Simulation summary

Q: What does GGA-PBE give for CaMg (Imma)?
A: The ΔHf is 0.0 eV per atom.

Task: estimate the GGA-PBEsol result for Cs2Pb2Cl3Br3 (Pmmm).
Answer: ΔHf -1.5 eV per atom

Q: What does r²SCAN+rVV10 give for HfWO5 (I4mm) (remark: doubtful: it includes the strain energy of another functional's geometry)?
A: The ΔHf is -2.8 eV per atom.

Q: What does SevenNet-l3i5 (machine-learned potential) give for Ca2Sc2CAs2 (P-6m2)?
A: The ΔHf is -0.7 eV per atom.

Q: What does PBE+D3(BJ) give for coesite (SiO2) (C2/c)?
A: The ΔHf is -2.8 eV per atom.
In experiments on it, the formation enthalpy is -907.6 kJ/mol, or -3.136 eV/atom (coesite, 298 K).

Q: What does r²SCAN give for Rh3Cu (Pmmm) (remark: doubtful: it includes the strain energy of another functional's geometry)?
A: The ΔHf is 0.1 eV per atom.

Task: estimate the r²SCAN result for In5P2AsSb2 (Cm).
Answer: ΔHf -0.3 eV per atom

Task: estimate the PET-MAD-S 1.6 (machine-learned potential) result for Ti2CS2 (I4/mmm) (remark: doubtful: it includes the strain energy of another functional's geometry).
Answer: ΔHf -0.9 eV per atom